Computed values

When the alloy Ag0.917Mg0.083 with atoms randomly distributed on an fcc lattice is calculated with r²SCAN, the mean QTAIM (Bader) charge of Ag is -0.14 e and the mean QTAIM (Bader) charge of Mg is 1.56 e.
We ran r²SCAN on a random fcc Ag0.833Al0.167 alloy and found that its mean QTAIM (Bader) charge of Ag is -0.19 e and its mean QTAIM (Bader) charge of Al is 0.95 e.
When the alloy Ag0.917In0.083 with atoms randomly distributed on an fcc lattice is calculated with r²SCAN, the mean QTAIM (Bader) charge of Ag is -0.04 e and the mean QTAIM (Bader) charge of In is 0.42 e.